Calculated properties

Crystal & Space group & System & Method & Calculated band gap [eV] \\
\hline
Ni₂Pd₂Au₃In₂ & P1, #1 & P1 order & HSE06 hybrid DFT & 0.00 \\